Q: What does r²SCAN give for Cu2Ir4Zr3Hf3 (C2/m) (remark: doubtful: the cell and its end members may not have kept one structure)?
A: The energy of mixing from Zr3Ir2Cu and Hf3Ir2Cu in the Cmmm structure is 3.616 meV/atom.